[r2SCAN meta-GGA] Hf at the Σ9 symmetric tilt boundary with GB plane (221) and tilt axis [1-10] in bcc Mo, Mo substitutional site, 2.3 Å off the boundary plane, 1 solute/0.89 nm² (remark: this method missed its lab check): impurity segregation energy with respect to the substitutional position in bulk Mo (negative = attractive) = -0.21 eV